First-principles data

With rev-vdW-DF2, we obtain for NH2 on Cl-precovered Rh(211) (5.6 Cl/nm²) (1.07 nm² of surface per periodic cell) (remark: this method missed its lab check on clean surfaces) a ΔE_f [NH3(g)/H2(g) reference] of -0.41 eV and an adsorption energy difference from the bare surface (positive if weaker) of 0.58 eV. Calculations on Ir adatom on Ir(100) with r2SCAN+rVV10//rev-vdW-DF2 (remark: the same calculation in rev-vdW-DF2 missed its lab check) yield a formation energy, Ir(s) reference of 0.91 eV.